First-principles data

CoMn2Cr2O8 in No. 44 by DFT-r2SCAN → crystallographic density Dx 4.81 g/cc, signed distance to the hull of all other phases (positive above) 31 meV atom⁻¹, atomization energy per atom 5.19 eV per atom
As2SeS2 in No. 36 by r2SCAN+rVV10 → crystallographic density Dx 3.69 g/cc, atomization energy per atom 3.13 eV per atom
Sc2HfCuP3 in No. 187 by DFT-PBE → crystallographic density Dx 5.94 g/cc, signed distance to the hull of all other phases (positive above) 43 meV atom⁻¹, atomization energy per atom 5.29 eV per atom, density of states at the Fermi energy 0.15 per eV per atom
CPNF2 in No. 31 by r2SCAN+D4 → crystallographic density Dx 1.93 g/cc, signed distance to the hull of all other phases (positive above) 605 meV atom⁻¹
Li2SrMgP2 in No. 10 by DFT-r2SCAN → crystallographic density Dx 2.68 g/cc, signed distance to the hull of all other phases (positive above) 26 meV atom⁻¹, atomization energy per atom 3.26 eV per atom
BaTiN2 in No. 129 by r2SCAN+rVV10 → crystallographic density Dx 5.61 g/cc, signed distance to the hull of all other phases (positive above) -125 meV atom⁻¹, atomization energy per atom 5.78 eV per atom
CsVF4 in No. 123 by r2SCAN+U → crystallographic density Dx 4.23 g/cc, signed distance to the hull of all other phases (positive above) 12 meV atom⁻¹
Nb2Br7F3 in C2 by r2SCAN+rVV10 → crystallographic density Dx 3.93 g/cc, atomization energy per atom 3.92 eV per atom
MgV2F6 in No. 4 by r2SCAN+U → crystallographic density Dx 3.70 g/cc
Ba4MnO5 in No. 59 by r2SCAN+U → crystallographic density Dx 5.90 g/cc, signed distance to the hull of all other phases (positive above) 26 meV atom⁻¹
NiAs-type CrSb in P63/mmc by DFT-r2SCAN → crystallographic density Dx 6.91 g/cc, signed distance to the hull of all other phases (positive above) -86 meV atom⁻¹, atomization energy per atom 3.16 eV per atom, density of states at the Fermi energy 0.41 per eV per atom [measured: density = 7.11 g/cm³ (hexagonal, 298 K)]
LiBePO4 in No. 82 by DFT-r2SCAN → crystallographic density Dx 2.67 g/cc, atomization energy per atom 5.55 eV per atom
RbSbSe3 in No. 12 by optB86b-vdW → crystallographic density Dx 4.03 g/cc, signed distance to the hull of all other phases (positive above) 128 meV atom⁻¹
scheelite-type RbReO4 by DFT-r2SCAN → crystallographic density Dx 4.94 g/cc, signed distance to the hull of all other phases (positive above) -184 meV atom⁻¹, atomization energy per atom 5.33 eV per atom [measured: density = 4.99 g/cm³ (H0_4)]
NbRe2Al in No. 225, NSP calculation by DFT-r2SCAN → crystallographic density Dx 13.41 g/cc, atomization energy per atom 6.50 eV per atom, density of states at the Fermi energy 0.73 per eV per atom
NaLa2Ni2N3 in I4/mmm by DFT-r2SCAN → crystallographic density Dx 5.85 g/cc, atomization energy per atom 4.88 eV per atom, density of states at the Fermi energy 0.411 per eV per atom
LuCu5S4 in No. 26 by DFT-r2SCAN → crystallographic density Dx 6.34 g/cc, atomization energy per atom 4.26 eV per atom [measured: LuCu5S4 (hexagonal Cu5RTe4 type): density = 5.77 g/cm³ (direct density measurement)]
TlMnO2 in No. 2 by r2SCAN+U+rVV10 → crystallographic density Dx 7.74 g/cc, signed distance to the hull of all other phases (positive above) 3 meV atom⁻¹
γ-InSe in R3m by r2SCAN+rVV10 → crystallographic density Dx 5.47 g/cc, signed distance to the hull of all other phases (positive above) -42 meV atom⁻¹, atomization energy per atom 3.33 eV per atom [measured: density = 5.59 g/cm³ (rhombohedral)]
CsHBrCl in Ima2 by r2SCAN+rVV10 → crystallographic density Dx 3.30 g/cc, atomization energy per atom 2.84 eV per atom
LaGdAl2O6 in Pmn21 by DFT-r2SCAN → crystallographic density Dx 6.95 g/cc, signed distance to the hull of all other phases (positive above) 14 meV atom⁻¹, atomization energy per atom 6.80 eV per atom
CoNi8In7 in No. 8 by DFT-r2SCAN → crystallographic density Dx 8.69 g/cc, signed distance to the hull of all other phases (positive above) 56 meV atom⁻¹, atomization energy per atom 3.81 eV per atom, density of states at the Fermi energy 0.48 per eV per atom
Ta3As2O10F in No. 5 by DFT-PBEsol → crystallographic density Dx 6.12 g/cc
MnMoO4 in No. 65 by r2SCAN+U → crystallographic density Dx 5.56 g/cc, signed distance to the hull of all other phases (positive above) 59 meV atom⁻¹ [measured: MnMoO4 (α, C2/m): density = 4.05 g/cm³ (297 K, pycnometry)]